Computed values

At the HSE06 level, Hf on the Zn site in magnesium zinc selenide (MgZn7Se8) (#216) (atomically ordered alloy, substitution at the 4b Wyckoff site, 4 neighbouring Se atoms, average site–Se distance 2.47 Å) shows a d_min(Hf–Se), q = +2 of 2.52 Å, a Hf dopant offset from the lattice site at q = +2 of 0.03 Å, a d_min(Hf–Se), q = +1 of 2.58 Å and a Hf dopant offset from the lattice site at q = +1 of 0.01 Å.